First-principles data

According to HSE06, BeSiO3 (space group Ibca) has a computed least direct gap of 7.68 eV.
At the HSE06+D3 level, CdHfBr₆ (space group R3, rhombohedral) shows a computed least direct gap of 4.09 eV and a density of 5.33 g/cm³.